Calculated properties

* clean (0001) face of ruthenium versus the (0001) face of β-Si3N4 carrying 6.0 OH and 6.0 NH groups per square nanometer, initial uptake of tricarbonyl(trimethylenemethane)ruthenium after the inhibitor butanal (100 Pa; a full layer wherever it stays), precursor partial pressure 10 Pa: transition-state theory on rev-vdW-DF2//r2SCAN+rVV10 (no better than guessing on published processes) (remark: this method missed its lab check on sticking probabilities; first steps on ideal surfaces, not a film's selectivity; the limits are for a further step that takes 1 s or no time; the slab has a lower form; this approach missed its lab check on selectivity; uptake on Ru(0001) may be too high; uptake on hydroxylated Si3N4 may be too low) lower bound of log10 of the Ru(0001)-to-hydroxylated-Si3N4 uptake-rate ratio at 250 °C 1.7, lower bound of log10 of the Ru(0001)-to-hydroxylated-Si3N4 uptake-rate ratio at 350 °C 1.3, upper-bound estimate of the decadic logarithm of the uptake-rate ratio of Ru(0001) to hydroxylated Si3N4 at 250 °C 4.1, upper-bound estimate of the decadic logarithm of the uptake-rate ratio of Ru(0001) to hydroxylated Si3N4 at 350 °C 4.4